compound	symmetry	system	method	remark	result
hexagonal BaFe2Al9	P6/mmm	-	PBEsol	doubtful	density of states within about 0.4 eV of the Fermi level 0.531 states/eV per atom
orthorhombic NbV	Cmmm	(100) facet, 6.4 Å slab	PBE	-	work function 3.62 eV
cubic ordered AlSb0.25As0.75	P-43m	P-on-Sb substitution, substitution level 1/4	PET-OMat-S (machine-learned potential)	-	substitution energy -1.16 eV
trigonal TiSnS3Se	P3m1	neutral Se-on-Ti antisite, 24 atoms per supercell	PBE+D3(BJ)	-	mean outward shift of the defect site's first shell of neighbours 0.043 Å; largest shift of a host atom 0.175 Å
tetragonal Ba2TiMnSb4	I-4m2	-	PET-OMat-S (machine-learned potential)	without LO-TO splitting	highest zone-center phonon 231 cm⁻¹
rhombohedral RbYF4	R-3m	Lu-on-Y substitution, substitution level 1/4	PBE0@PBE	-	calculated widest gap near the Fermi level 10.04 eV; calculated gap between filled and empty levels 10.04 eV
tetragonal Zr2N	P42/mnm	S-on-N substitution, substitution level 1/8	LDA	doubtful: it includes the strain energy of another functional's geometry	substitution energy 1.48 eV
YScNb2Se12	-	nanosheet	MS2	doubtful: it includes the strain energy of another functional's geometry	energy of mixing from YNbSe6 and ScNbSe6 as such sheets 1.569 meV/atom
tetragonal RhPt	P4/mmm	(101) facet, 20.3 Å slab	PBE	-	density of states within about 0.2 eV of the Fermi level 1.898 states/eV per atom
B-tantalum pentoxide	-	(001) facet, 13.4 Å slab	SCAN	-	ionization energy 8.77 eV
K2RbAu3Sb2	R3m	-	PBE	-	electron effective mass 0.24 electron masses
monoclinic ordered Hf0.75Zr0.25N	Cm	-	PBEsol	-	density of states within about 0.4 eV of the Fermi level 0.250 states/eV per atom